crystal & symmetry & case & experiment & theory & remark & result \\
\hline
trigonal In2Se & P-3m1, #164 & - & - & optB86b-vdW & - & formation energy per atom -0.3 eV per atom \\
cubic BaIn2O12P3Rb & P213, #198 & - & - & HSE06 hybrid DFT & - & theoretical smallest direct gap 5.66 eV; density ρ 4.58 g/cm^3; energy above the convex hull of competing phases -1 meV/atom \\
tetragonal ErGa5Pt & P4/mmm, #123 & (112) surface plane & - & r2SCAN meta-GGA & - & surface energy γ 0.9 J/m2 \\
SnGe2N4 & R-3m & wavelength: 355, thickness: 2000, diameter: 50, bias: 3, gap: HSE06, bands: semilocal, electron mobility: 294 & - & HSE06, with r2SCAN's spin-orbit correction & with an input set by hand & theoretical bandgap of the photodiode absorber 3.06 eV \\
tetragonal GePd5Tl & P4/mmm, #123 & - & - & r2SCAN meta-GGA & - & B0 151 GPa \\
monoclinic CsO7P2Sb & C2, #5 & - & - & HSE06 hybrid DFT & - & theoretical smallest direct gap 5.86 eV; theoretical band gap including spin-orbit coupling 5.76 eV \\
tetragonal ordered PbTe0.2S0.8 & I4/m, #87 & - & - & r2SCAN meta-GGA & - & mean atomic volume 28 Å3/atom \\
Co8Ir & I4/mmm & - & - & r2SCAN meta-GGA & - & largest atomic magnetic moment 2.01 μ_B; net magnetization 1.83 T; absolute DOS spin polarization at EF 58 %; min(E_non-FM) − EFM 215 meV per magnetic atom \\
Cs2ZnSnS4 & C2/c & (001) surface & - & r2SCAN+rVV10 & - & ionisation energy 4.7 eV \\
orthorhombic CuLuO3 & Pnma, #62 & - & - & r2SCAN+U+rVV10 & - & B0 202 GPa \\
orthorhombic CuGeO3 & - & - & density = 5.1 g/cm³ (300 K) & r2SCAN+U+rVV10 & - & density ρ 5.26 g/cm^3; energy above the convex hull of competing phases 43 meV/atom \\
rhombohedral Bi3Se4 & R-3m, #166 & - & - & r2SCAN+rVV10, from the Fermi surface & - & direction-averaged plasma frequency 3.10 eV \\
rhombohedral BP & R3m, #160 & (01-15) surface plane & - & r2SCAN+rVV10 & may be polar & surface energy γ 2.6 J/m2 \\
monoclinic ordered Hf0.5Ti0.5O2 & P2/c, #13 & - & Hf0.5Ti0.5O2 (orthorhombic, Pbcn): optical gap = 3.42 eV (film, annealed, indirect allowed transition, XPS Hf:Ti 0.38:0.62, optical absorption) & HSE06 hybrid DFT & - & theoretical energy band gap 4.8 eV \\
Zn2Sn2Sb3As & C2 & - & - & r2SCAN meta-GGA & - & e-ph coupling parameter for 0.05 doped holes per atom using the r²SCAN functional 0.21; r2SCAN ωln for hole doping of 0.05 per atom 11.0 meV; Tc (anisotropic, r2SCAN, 0.05 holes/atom) 0.0 K; superconducting Tc at 0.05 holes/atom (r2SCAN) 0.0 K \\
tetragonal O2PbSc2 & I4/mmm, #139 & - & - & r2SCAN meta-GGA & - & density ρ 6.26 g/cm^3; energy above the convex hull of competing phases 33 meV/atom; atomisation energy per atom 5.99 eV per atom; DOS(EF) 0.18 per eV per atom \\